Within RPBE, an isolated W adatom on W(110) with 0.25 ML of Ru substituted into the surface layer (remark: the same calculation in r2SCAN+rVV10 missed its lab check on metal adatoms; the added element's arrangement is assumed) is found to have an energy of adsorption from the free atom (negative for stable adsorption) of -6.356 eV.